Computed values

| compound | space group | case | theory | remark | result |
|---|---|---|---|---|---|
| As-for-Si substitution at a Si dangling bond with three N back-bonds near the interface of Si3N4 on polar Al0.25Ga0.75N surfaces | - | 5.1 Å into amorphous Si3N4 from interface 2 (N face, (000-1), of Al0.25Ga0.75N) | HSE06 | one site in one model | spin-only total magnetic moment of the supercell, charge state -2 0.00 Bohr magnetons; minimum bond length at the As atom (As–N bond), charge state -2 1.888 Å; atomic charge of As in the intrinsic atomic orbital basis, charge state -2 0.35 e |
| ZnO (P63mc) with Nb on 1.39% of the Zn sites (5.9×10²⁰ cm⁻³) | - | periodic array of neutral dopants, at the undoped r2SCAN lattice, site symmetry m, no spin-orbit coupling | LAK on r2SCAN geometries | not checked against measurements; another form is close in energy, and other methods may prefer it | ⟨E⟩ − E_VBM of the lowest minority-spin Nb d conduction-band level 3.44 eV; bottom of the lowest Nb d level in the minority-spin channel of the conduction band, relative to the valence band maximum 3.32 eV; upper band edge of the lowest minority-channel Nb d state in the conduction band relative to the VBM 3.52 eV; filling of the lowest minority-spin niobium d level in the conduction band 0.0 %; niobium share of the lowest minority-spin Nb d band in the conduction band 69 % |
| a single H adatom on Zr(0001) | - | - | PBEsol | - | d_min(adatom–Zr) at the lowest-energy adsorption site 2.10 Å; had at the global-minimum site (zero at the clean surface's outermost atom) 1.14 Å; absolute Hirshfeld spin moment of the adatom at its most stable site 0.00 Bohr magnetons; energy in the hcp hollow less that in the fcc hollow -0.063 eV |
| ferroelectric orthorhombic hafnium oxide | - | Y atom occupying a Hf lattice site next to a H interstitial, q = -1, S = 1/2, approximately C1 symmetry | r2SCAN on HSE06 geometries | this charge is never the stable one; the electron may be partly the host's own | integrated spin density summed over all H sites 0.47 electrons; integrated spin density summed over all Hf sites 0.09 electrons; integrated spin density summed over all O sites 0.45 electrons; integrated spin density summed over all Y sites 0.00 electrons |
| HfB2 (hafnium diboride) | P6/mmm | Sc diffusing by the vacancy mechanism, Hf-site substitutional–vacancy pair, vacancy also on the Hf site | optB86b-vdW on r2SCAN geometries | not checked against measurements; activation energies built on it missed their lab check | migration energy in the (001) plane 6.35 eV; upper bound on the 3D migration barrier 8.89 eV; peak energy of the highest impurity–vacancy exchange step, measured from the most strongly bound impurity–vacancy pair 5.20 eV |
| wurtzite-structured AlN(0001) thin film with ruthenium (0001) top and bottom electrodes shorted together | - | 8 cation planes thick, hcp Ru strained to fit the film, abrupt single-domain model, with 1/3 N added for each outermost cation at its top interface, polarized away from the top interface | RPBE on r2SCAN+rVV10 geometries | not checked against measurements; includes any change in the interface's reconstruction | formation energy with respect to the stoichiometric interface and N2 at 0 K, without corrections 1.10 eV per N added |
| indium gallium oxide (amorphous, 2 In per 1 Ga) | - | In atom (bonded to 6 O at 2.13 to 2.34 Å), defect-free, melt-quenched sample 5 | HSE06 on r2SCAN geometries | such values missed their lab check, which had only other elements; a learned potential made the glass | ¹¹⁵In nuclear quadrupole coupling constant (C_Q) 151 MHz |
| InGaZnO4 (R3m) containing 1.4×10²¹ cm⁻³ of P_Zn defects (11.1% of Zn sites) | - | Ga/Zn layer-ordered crystal, periodic neutral dopants on Cs sites, pristine r2SCAN cell, no SOC | r2SCAN | not checked against measurements; the host is distorted throughout the cell; another form is close in energy, and other methods may prefer it | Fermi level position above the CBM 0.964 eV |
| bare β-Si3N4(0001) | - | surface Si atom (bonded to 3 N, and to Ru of the adsorbate; 0.2 Å below the adsorbate-free surface's top heavy atom) beside intact adsorbed Ru(EtCp)2, coverage 0.67 per nm² | HSE06 ΔSCF on r2SCAN+rVV10 geometries | its lab check passed, but had no case like this; the surface is metastable, as it has a lower form; partly dissociated, with a bond stretched by over 18% | Si 2p3/2 core-level binding energy (CLBE, from the surface's pre-adsorption vacuum level, aligned to one measured peak) 106.38 eV; Si 2p3/2 CLS relative to the substrate component -0.43 eV |
| AlP (F-43m) with Te on 6.25% of the P sites (1.5×10²¹ cm⁻³) | - | periodic array of neutral dopants, at the undoped r2SCAN lattice, no spin-orbit coupling | TASK on r2SCAN geometries | not checked against measurements | relative band velocity at EF (doped/undoped, with the dopant-array band-folding correction) 1.07; spectral weight of the unfolded band at the Fermi surface 84 %; Te character of the band at the Fermi surface 4.8 %; percentage contribution of the replaced atom to the undoped band at the Fermi level 2.9 % |
| BP (boron phosphide) | F-43m | [100] tensile deformation with full transverse and shear relaxation | PBEsol | not checked against measurements; in r2SCAN an instability sets in before the peak | engineering tensile strain at peak stress 35 % |
| unpassivated InAs(110) surface | - | reaction H2O → OH* + H* (dissociative adsorption), 1.57 nm² slab cell | transition-state theory on HSE06-D3(BJ)//r2SCAN+rVV10 | r2SCAN+rVV10 missed its lab check on barriers | log10 of the rate coefficient in s⁻¹ for crossing the barrier out of the adsorbed state at 300 °C -0.6; log10 of the rate coefficient in s⁻¹ for crossing the barrier out of the adsorbed state at 400 °C 1.4 |
| interstitial hydrogen near the interface between Al2O3 and Si(001) | - | 0.8 Å into the Si from interface 1, the upper (001) face of Si against Al2O3, bonded to 1 O at charge +1, bonded to 1 Si at charge -1, Fermi level at the VBM of Si, against H2 molecules | HSE06 | one site in one model; its rebonding leaves an atom further out short of a bond; not checked against measurements | defect formation energy in charge state -1 2.26 eV |
| W(110), with half a layer of O in threefold hollows (2×1) | - | surface W atom (bonded to O and 10 W, and to N of the adsorbate; 1.0 Å below the adsorbate-free surface's top heavy atom) beside the adsorbed product of the step SiMe3(NMe2) → SiMe3* + NMe2*, coverage 0.88 per nm² | PBEsol ΔSCF on r2SCAN+rVV10 geometries | its lab check passed, but had no case like this; the product may have lower forms | EB(W 4f7/2) (EF = 0, calibrated to one experimental line) 31.63 eV; W 4f7/2 CLS relative to the substrate component 0.24 eV |
| 3C-silicon carbide | F-43m | native Si interstitial, 3C polytype, charge +2, Td symmetry, atom: the defect's Si, with 4 C and 6 Si as neighbours | PBEsol at r2SCAN's lattice | the ground state's spin is unsure; another spin is lower in r2SCAN | Einstein wavenumber ν̃_E in the stiffest direction with the remaining atoms held fixed 527 cm⁻¹ |
| gallium zinc oxide (amorphous, 1 Ga per 2 Zn) | - | O atom (neighbours Zn at 1.85 Å (which has 4 O), Zn at 1.88 Å (4 O), Zn at 1.89 Å (4 O)), sample 7, generated by quenching, no defect introduced, smeared by 1 eV, energy axis anchored to the peak position measured for ZnO | r2SCAN with half a core hole | such values missed their lab check; a learned potential made the glass | O K-edge absorption onset at a cross section of 0.25 Mb 531.40 eV; spectral centroid Ec of the oxygen K-edge absorption in the range 528 to 548 eV 539.06 eV; oxygen K-edge absorption peak energy (1st of 2 peaks) 538.5 eV; E_peak (O K-edge XAS, 2nd of 2 peaks) 545.4 eV |
| wurtzite AlN | P63mc | Ti on Al's site next to interstitial H, charge -1, spin 1/2, about Cs symmetry, nucleus: Al with 4 N at 1.85 to 1.91 Å, 3.25 Å from the atom with the most spin, mean of 2 alike | HSE06 | - | quadrupole coupling constant CQ(²⁷Al) -3.40 MHz; EFG asymmetry parameter η 0.61; Voronoi atomic spin population ρ 0.003 electrons; p-orbital spin population in the atom's PAW sphere 0.001 electrons |
| zinc-blende gallium arsenide | - | Se atom occupying an As lattice site next to a Sn atom occupying a Ga lattice site, charge 0, atom: Sn with 3 As at 2.68 to 2.69 Å and 1 Se at 3.17 Å, part of the defect | PBEsol ΔSCF on r2SCAN geometries | such values missed their lab check, which had only other elements; one k-point can split like atoms by about 0.3 eV | Sn 3d BE shift referenced to the tin-on-gallium defect with charge +1 -1.19 eV |
| amorphous Ga-Zn oxide (Ga:Zn = 2:1) | - | Ga atom (with a share of the trapped electrons; neighbours O at 1.86, 1.88 and 2.03 Å; nearest metal Ga at 2.72 Å; 1.51 Å from the defect) at an O vacancy (charge 0; the missing O was bonded to 2 Ga and 1 Zn; nearest metals Ga at 1.5 Å, Ga at 1.7 Å, Zn at 2.6 Å, Zn at 3.2 Å and Ga at 3.6 Å) | r2SCAN ΔSCF | not checked against measurements; a learned potential made the glass | core-electron binding energy shift ΔCEBE of Ga 2p from the Ga mean in the defect-free film -0.14 eV |
| hollow-site C adatom dangling bond backed by three Si near the SiO2/4H-SiC interface on the polar faces (model 4) | - | 0.5 Å into the amorphous SiO2 from interface 1, the Si face, (0001), of 4H-SiC against SiO2, total charge 0, reaction: C• + H2 → C-H + H | r2SCAN+rVV10 | one path at one site in one model; the same calculation in HSE06 missed its lab check | ΔE(∞), reactants and products each at infinite separation 0.04 eV |
| initially bare cubic TaN(100), then modified (N replaced by O: 10.4 per nm²) | - | recoil ejection of O from the surface, kick along the outward normal to the O atom, which has 2 O-Ta bonds to the surface and is outermost, 0.77 nm² cell at 0 K | r2SCAN | not checked against measurements | E_removal (neutral O to infinite separation, unrelaxed) 8.72 eV |
| P-for-Ti substitution in amorphous Ti42Si8N50 | - | site average | r2SCAN | not checked against measurements; a learned potential made the glass | formation energy of the substitutional atom, bulk P and Ti references 3.38 eV |
| BN (boron nitride) | F-43m | C atom occupying a B lattice site next to a Si atom occupying a B lattice site, charge +1, spin 1/2, about Cs symmetry, nucleus: B with 4 N at 1.55 to 1.61 Å, 2.58 Å from the atom with the most spin, mean of 2 alike | r2SCAN on HSE06 geometries | this charge is never the stable one | e²qQ/h for ¹¹B 0.55 MHz; Voronoi atomic spin population ρ 0.009 electrons |
| Si3N4 layer on the (111) surface of silicon | - | N atom (bonded to 3 Si at 1.74 to 1.82 Å; 3.4 Å from the defect's centre; 0.7 Å into the amorphous Si3N4 from the interface) at an N vacancy (charge -1; 1.2 Å into the amorphous Si3N4 from the interface) in a stack | r2SCAN ΔSCF on HSE06 geometries | atoms' shifts narrowly missed their lab check; one small model of the interface | nitrogen 1s binding energy minus its average over the interior of the amorphous Si3N4 lacking the defect -1.01 eV |
| amorphous indium gallium zinc oxide with an atomic ratio of In:Ga:Zn = 1:2:1 | - | In atom (bonded to 6 O at 2.11 to 2.38 Å) (the lower in coupling of 2 such), defect-free, melt-quenched sample 7 | r2SCAN | such values missed their lab check, which had only other elements; a learned potential made the glass | ¹¹⁵In nuclear quadrupole coupling constant (C_Q) 140 MHz; EFG asymmetry parameter η 0.87 |
| monoclinic gallium oxide | - | Ti atom occupying a Ga lattice site next to a vacancy on the O sublattice, mean bond lengths 2.00 Å to the 6 O neighbours of the Ga site and 1.87 Å to the 3 Ga neighbours of the O site, net magnetization 0 μB at charge +1 and 1 μB at charge 0 | r2SCAN | the pair isn't bound at some charges; such values missed their lab check | Franck–Condon energy EFC in final charge state +1, from the ground-state geometry of initial charge state 0 1.04 eV; Huang–Rhys factor on the q = +1 potential energy surface, starting from the q = 0 structure 26; effective mode energy in charge state +1, one-dimensional +1/0 configuration coordinate 34 meV; effective mode energy in charge state 0, one-dimensional +1/0 configuration coordinate 33 meV |
| indium zinc oxide (amorphous, 2 In per 1 Zn) | - | Zn atom (neighbours O at 1.90, 1.90 and 1.96 Å; nearest metal Zn at 2.95 Å; 2.38 Å from the defect) at an O vacancy (charge +2; the missing O was bonded to 2 In and 1 Zn; nearest metals In at 2.1 Å, Zn at 2.4 Å, In at 3.0 Å, Zn at 3.0 Å and In at 3.2 Å) | r2SCAN ΔSCF | not checked against measurements; a learned potential made the glass; includes a lasting rearrangement of the glass; without the cell's charged background, about 0.2 eV higher per unit of positive charge | core-electron binding energy shift ΔCEBE of Zn 2p from the Zn mean in the defect-free film 0.58 eV |
| amorphous In-Ga-Zn oxide (In:Ga:Zn = 3:1:2) | - | Ga atom (neighbours O at 1.80, 1.89 and 1.90 Å; H at 1.60 Å; nearest metal Zn at 3.05 Å; 1.6 Å from the defect) at an O vacancy holding one H (charge -1; as H on metal; the missing O was bonded to 3 In and 1 Ga; nearest metals In at 2.0 Å, Ga at 2.1 Å, In at 2.2 Å, In at 2.2 Å and Zn at 3.3 Å) | LAK on r2SCAN geometries | such values missed their lab check; a learned potential made the glass; it may ionize in a larger cell; metals trap two of the electrons, and in HSE06 such forms are almost never as stable as charge +1 | C_Q(⁷¹Ga) 26.5 MHz; EFG asymmetry parameter η 0.71 |
| the reaction Ru(chd)(CO)3* → Ru(cyclo[CH2CHCHCHCHCH])(CO)3* + H* on Al-terminated RuAl(100) precovered with 1.9 CH3CH(CH2)CH3 per nm² | - | 1.61 nm² cell, chd: 1,3-cyclohexadiene | harmonic transition-state theory on RPBE//rev-vdW-DF2 | may be too fast, as any rise to the separated fragments isn't counted; the reactant is unbound in this method, so this means little | log10 of the rate constant of the forward reaction in s⁻¹ at 200 °C 1.2; log10 of the rate constant of the forward reaction in s⁻¹ at 300 °C 3.4; log10 of the rate constant of the forward reaction in s⁻¹ at 400 °C 5.0 |
| Ta | Im-3m | Li migration by the interstitial mechanism | PBEsol on r2SCAN geometries | not checked against measurements; too small to resolve in some methods; activation energies built on it missed their lab check | Em (3D) -0.01 eV |
| indium gallium oxide (amorphous, 1 In per 1 Ga) | - | Ga atom (bonded to 4 O at 1.84 to 1.89 Å), defect-free, melt-quenched sample 7 | HSE06 on r2SCAN geometries | such values missed their lab check; a learned potential made the glass | C_Q(⁷¹Ga) 15.9 MHz |
| α-Al2O3 | R-3c | As on O's site, neutral, 1 unpaired electron, 1e20 defects/cm³, averaged over directions | HSE06 (partly with r2SCAN force constants) + T-matrix and Boltzmann transport | the same calculation in r2SCAN missed its lab check; leaves out scattering by the defect's spin or reorientation | κL at 200 K 38.2 W/m·K; κL at 400 K 19.0 W/m·K; κL at 600 K 13.4 W/m·K |